First-principles data

IrNb8(100) surface in I4/mmm, 9.7 Å slab by HSE06 (remark: doubtful: it includes the strain energy of another functional's geometry) → E_surf 2.96 J m-2
AlWNbTi in F-43m, W(Ti)^{0} defect, 32-atom cell, chemical potentials of the pure elements by HSE06 (remark: doubtful: it includes the strain energy of another functional's geometry) → E_f 1.60 eV
molybdenum oxide tetrachloride (MoOCl4) in I4 by r²SCAN+rVV10 (remark: doubtful) → direction-averaged hole mass m_h (harmonic mean) 6.476 m_0
Zn2Ti2InSc3N2 in Fmmm by r2SCAN (remark: doubtful: the cell and its end members may not have kept one structure) → excess enthalpy over a mechanical mixture of P4/mmm Sc2TiZnN and P4/mmm In2TiZnN -8.554 meV/atom